DFT results

formula  symmetry  case  theory  remark  result
NbAs₂  C2/m, #12  -  LDA  doubtful: it includes the strain energy of another functional's geometry  heat of formation -0.60 eV/atom
BeSO4  I-4  -1% biaxial strain in the (001) plane  PBEsol  -  incompressibility 34 GPa
Hf₂NbCN₂  I4mm, #107  -  SCAN  -  density of states within about 0.2 eV of the Fermi energy 0.283 states/eV per atom
CdHgTe₂  P4̄m2, #115  -  PET-OMAD-S (machine-learned potential)  -  elastic tensor component C44 17.17 GPa; polycrystalline Poisson's ratio ν (Hill average) 0.370; isotropic aggregate V_P 2.806 km s⁻¹; speed of sound (shear waves, polycrystal) 1.274 km s⁻¹; Debye temperature from elastic constants 131.5 K
antifluorite Be₂C  -  (001) in-plane biaxial strain of -0.8%  PBEsol  -  incompressibility 219 GPa
layered LiRhO2  R-3m  -  PBEsol  -  electron effective mass 1.10 m₀
YAg₂B₂C  I4/mmm, #139  -  LDA  -  volume 13.1 Å³ per atom
CsICl₂  R3̄m, #166  -  GW (G0W0 from PBE)  -  calculated bandgap energy 4.52 eV
antifluorite K₂Te  -  -  GLLB-SC  -  calculated bandgap energy 5.36 eV
body-centered cubic Ba  -  +1.2% uniaxial strain parallel to [111]  r2SCAN  -  density of states within about 0.2 eV of the Fermi energy 1.250 states/eV per atom; mean carrier speed at the Fermi energy 3.869 10⁵ m/s; orientationally averaged unscreened plasma frequency 2.839 eV; ab-plane unscreened plasma frequency 2.812 eV; intraband plasma energy for polarisation parallel to the c axis 2.891 eV; directionally averaged resistivity–mean free path product 26.29 10⁻¹⁶ Ω m²
NbSiC₂  P4̄m2, #115  -  r²SCAN+SOC  -  calculated bandgap energy 0.00 eV
zinc-blende GaP  F4̄3m, #216  -3% biaxial strain in (111), no Poisson relaxation  PBEsol  -  energy relative to the unstrained structure 26.22 meV/atom